GGA-PBE gives AlGa3In3Sb7 [R3m] (-2% [0001] uniaxial strain) a computed energy band gap of 0.00 eV.
GW (G₀W₀@PBE) predicts that AlAs3GaIn [P3m1] has a computed energy band gap of 0.63 eV.
HSE gives Hf2O8TiZr [P2] (+1.6% [001] uniaxial strain) a computed energy band gap of 4.55 eV.
HSE06@PBE gives rutile germanium dioxide [P42/mnm] a computed energy band gap of 3.42 eV. In the lab, GeO2 (P42/mnm) shows a band gap of 4.68 eV (rutile).
GGA-PBEsol gives MoTa [R-3m] a computed energy band gap of 0.00 eV.
GGA-PBE predicts that Ge4Si3Sn [P3m1] (+3.6% (0001) biaxial strain, out-of-plane dimension fixed) has a computed energy band gap of 0.00 eV.
GGA-PBE predicts that O4TiV [Cm] (+2% [010] uniaxial strain) has a computed energy band gap of 0.15 eV.
HSE06@PBE gives AlGaInN3 [Cm] (+2.4% [100] uniaxial strain) a computed energy band gap of 2.20 eV.
LDA predicts that GaP [R-3m] (-0.75% biaxial strain in the (0001) plane) has a computed energy band gap of 0.57 eV. As measured, unstrained GaP (zinc-blende, F-43m) has a band gap of 2.3 eV (indirect).
r²SCAN+rVV10 gives rutile tungsten dioxide [P42/mnm] (at 2.5 GPa) a computed energy band gap of 0.00 eV.
optB86b-vdW predicts that RuCoSi4 [R-3m] has a computed energy band gap of 0.00 eV.
GGA-PBEsol gives GeSi [R-3m] a computed energy band gap of 0.33 eV. When Si0.5Ge0.5 (alloy, amorphous) is measured, the optical gap is 1.43 eV (film, hydrogenated a-Si,Ge:H, about 50 at.% Ge, magnetron sputtered, Tauc plot).